We ran RPBE//rev-vdW-DF2 on the elementary step MoHOCl2* + * → MoOCl2* + H* on Mo(110) (remark: this method puts whole depositions too far uphill; a pose with a barely broken bond is lower) and found that its ΔE_r (each adsorbed species calculated separately) is -0.31 eV.